Calculated properties

[r2SCAN+DMFT at 600 K with no U on the anions and a fixed double counting, paramagnetic] CuC5O2N2H3Br (Pmc21), double counting: fixed, kelvin: 600, wavelength: 633: first plasmon energy from dynamical mean-field theory, for the best-conducting or mean polarisation = 1.22 eV